r2SCAN+rVV10 gives ZnMoN<sub>2</sub> (P6<sub>3</sub>mc) a volume of 10.4 Å³/atom.
r2SCAN+rVV10 gives InAlTe<sub>2</sub> (I4/mcm) a volume of 30.3 Å³/atom.